Simulation summary

With DFT (r2SCAN), we obtain for Zr2GeTe in P6_3/mmc (spin polarization neglected) a formation energy of -0.91 eV/atom.
With DFT (r2SCAN), we obtain for RhBO3 in R-3c a formation energy of -1.76 eV/atom.
With r²SCAN+U, we obtain for V25O32 in P1 a formation energy of -2.36 eV/atom.
With DFT (r2SCAN), we obtain for YCu2P2 in P-3m1 a formation energy of -0.84 eV/atom.